Calculated properties

LiBi2TaS6 in R3 / r²SCAN / mean Bader atomic volume of lithium 3.8 Å3 / mean Bader atomic volume of bismuth 23.0 Å3 / mean Bader atomic volume of tantalum 12.2 Å3 / mean Bader atomic volume of sulfur 28.7 Å3
triclinic Br6 Li2 Na1 Ti1 in P1, no. 1 / r2SCAN+U+rVV10 / Ti atomic magnetic moment μ(Ti) 0.89 μ_B
monoclinic Ag3 Au1 Ca2 in Cm, no. 8 / r²SCAN / Ca-3d N(E$_{F}$) per eV per Ca atom 0.32 / Ag-4d N(E$_{F}$) per eV per Ag atom 0.026 / Au-5d N(E$_{F}$) per eV per Au atom 0.041
C4H9CuNO3 in P21/c / r2SCAN+rVV10 / bulk modulus B 20 GPa